Computed values

EAM (force field) gives hexagonal Ta4Co3 in P6/mmm a C44 of 20.41 GPa, a Poisson's ratio from the Hill-averaged bulk and shear moduli of 0.369, a polycrystalline longitudinal elastic wave velocity vl of 3.873 km/s, a S-wave velocity of the polycrystalline material of 1.766 km/s and an elastic-constant Debye temperature TD of 240.2 K.
DFT-LDA gives L12 HfIr3 (external pressure of 2 GPa) a C44 of 241.7 GPa, a Poisson's ratio from the Hill-averaged bulk and shear moduli of 0.271, a polycrystalline longitudinal elastic wave velocity vl of 5.190 km/s, a S-wave velocity of the polycrystalline material of 2.909 km/s and an elastic-constant Debye temperature TD of 393.2 K.
PET-OMat-S (machine-learned potential) predicts that hexagonal Hf4TlGaN2 in P-6m2 has a C44 of 89.08 GPa, a Poisson's ratio from the Hill-averaged bulk and shear moduli of 0.271, a polycrystalline longitudinal elastic wave velocity vl of 4.397 km/s, a S-wave velocity of the polycrystalline material of 2.466 km/s and an elastic-constant Debye temperature TD of 321.7 K.
SevenNet-0 (machine-learned potential) predicts that YRh2InGe in P4/nmm has a C44 of 3.58 GPa and a Poisson's ratio from the Hill-averaged bulk and shear moduli of 0.458.